1. AgInSe2 (R-3m), substitutional Cu impurity at the In site, 1 in 7: r2SCAN+rVV10+SOC (remark: doubtful: it includes the strain energy of another functional's geometry) substitution energy 1.93 eV
2. Ru2NiAgAl6 (C2), Zn substituting for Al (site 4 of 6), 1 in 18: DFT (r2SCAN) substitution energy 0.81 eV
3. Y6Zn5Sn (C2/m), substitutional Ni impurity at the Zn site (site 2 of 3), 1 in 10: DFT-PBEsol substitution energy 0.12 eV
4. Y4SiGeTe2 (P2/m), substitutional As impurity at the Te site (site 1 of 2), 1 in 8: DFT (LDA) (remark: doubtful: it includes the strain energy of another functional's geometry) substitution energy 0.58 eV
5. CoNi3Si8 (Fmmm), substitutional As impurity at the Si site, 1 in 16: DFT-PBEsol substitution energy 1.09 eV
6. 15R-SiC (R3m), substitutional Ru impurity at the Si site (site 2 of 5), 1 in 20: hybrid DFT (HSE06) (remark: doubtful: it includes the strain energy of another functional's geometry) substitution energy 3.92 eV
7. Ga4Al3P7 (R3), substitutional Ge impurity at the P site (site 3 of 3), 1 in 21: DFT-PBEsol substitution energy 1.71 eV
8. Pd3Au8 (C2/m), substitutional Hg impurity at the Au site (site 3 of 4), 1 in 24: vdW-DF2 (remark: doubtful: it includes the strain energy of another functional's geometry) substitution energy -0.66 eV